Simulation summary

At the r2SCAN level, a Zn atom (bonded to 4 O; 3.23 Å from the defect) at an O vacancy (charge 0; the missing O was bonded to 1 In, 1 Ga and 2 Zn; nearest metals Ga at 1.8 Å, In at 2.3 Å, Zn at 2.5 Å, Zn at 2.5 Å and Zn at 3.2 Å) in non-crystalline InGaZnO4 (remark: such values missed their lab check; a learned potential made the glass) shows an electric quadrupole interaction constant C_Q(⁶⁷Zn) of -16.5 MHz and an EFG asymmetry parameter η of 0.05.